First-principles data

N at the Cu(111)/B1-TaN(111) CSL interface (Ta termination), minimum-energy interstitial site, 1 solute atom/0.72 nm², supercell matching 13:9 surface cells, rotation θ = 13.9°, ε(TaN) = -2.3%, -2.3% by DFT-r2SCAN (remark: not checked against measurements; an idealized interface, with no sites tried inside the TaN; the partner has distorted) -> segregation energy from an interstitial site in bulk Cu (negative if bound) -2.78 eV
N segregated to the coincidence interface between Cu(111) and Ti(0001), area per solute 0.66 nm², surface cell ratio 4:3, relative rotation 30°, residual Ti strain -0.6% / -0.6% by DFT-PBEsol (remark: not checked against measurements; an idealized interface, with no sites tried inside the Ti; a lower, rearranged form isn't counted) -> segregation energy from an interstitial site in bulk Cu (negative if bound) (most stable site) -3.87 eV